Calculated properties

Formula	Case	Theory	Remark	Result
a-SiO₂ surface, OH coverage 4.1 nm⁻²	reaction O-H* + SiMe3(OMe) → O-SiMe2(OMe)* + CH4 (first ligand exchange), lateral cell area of 1.45 nm²	ωB97M-V//r2SCAN+rVV10 with a CCSD(T) cluster correction	r2SCAN+rVV10 missed its lab check on barriers; a higher saddle may lie on the way; one patch of a glass that a learned potential made; the reference surface relaxed to a lower form	ΔE‡ (from the adsorbed state) 2.09 eV; transition-state energy relative to the separated reactants 1.04 eV; reverse reaction barrier relative to the adsorbed product state 3.00 eV; energetic span δE, max(E_j − E_i) with state j after state i, desorption included 2.09 eV
Si(100)-(2×1), with one Cl on each dimer atom	etch step (*Si)2SiCl2 + H2O(g) → (*Si)SiCl2(OH) + *SiH (H2O breaking the Si-Si back bond; once the site has reacted with 1 Cl2), 1.18 nm² cell	RPBE//r2SCAN+rVV10	r2SCAN+rVV10 missed its lab check on barriers; includes the strain of a crowded layer	barrier height ΔE‡ above the adsorbed pre-reaction complex 0.64 eV; transition-state energy relative to the separated reactants 0.73 eV; reverse activation barrier 1.63 eV; overall reaction barrier, taken as the greatest climb from any state to one after it 0.73 eV